DFT results

crystal; theory; remark; migration barrier in the easiest direction minus the bulk's, plus the segregation energy [eV]
diffusion of the Si self-interstitial along the (114)[1-10] symmetric tilt grain boundary in C11b WSi2; GGA-PBEsol; "not checked against measurements; may depend on the cell's width"; -3.86